Q: What does HSE06 give for a vacancy–vacancy defect pair (V_Y–V_O) in cubic Y₂O₃ (charge 0, spin 1/2, on the Y site with 6 O at a mean 2.28 Å, about C1 symmetry, nucleus: O with 3 Y at 2.28 to 2.39 Å, with the most spin) (remark: this charge is never the stable one)?
A: The spin-up minus spin-down p occupation in the atom's PAW sphere is 0.693 electrons.

Task: estimate the HSE06 result for a Ta–Sc defect pair (Ta_Hf–Sc_Hf) in monoclinic HfO₂ (P2₁/c, monoclinic) (charge +1, spin 1/2, about C1 symmetry, nucleus: O with 2 Hf at 2.14 to 2.24 Å and 1 Sc at 2.19 Å, with the most spin).
Answer: spin-up minus spin-down p occupation in the atom's PAW sphere 0.658 electrons

Q: What does HSE06 give for a Li–Ge defect pair (Li_Al–Ge_Al) in AlN (charge +1, spin 1, about C1 symmetry, nucleus: N with 3 Al at 1.89 to 1.92 Å and 1 Li at 2.17 Å, with the most spin) (remark: the ground state is unsure)?
A: The spin-up minus spin-down p occupation in the atom's PAW sphere is 0.501 electrons.

Q: What does HSE06 give for Zr-site Tc in monoclinic ZrO₂ (P2₁/c, monoclinic) (charge 0, spin 3/2, about C1 symmetry, nucleus: O with 1 Tc at 1.94 Å and 2 Zr at 2.07 to 2.18 Å, 1.94 Å from the atom with the most spin)?
A: The spin-up minus spin-down p occupation in the atom's PAW sphere is 0.062 electrons.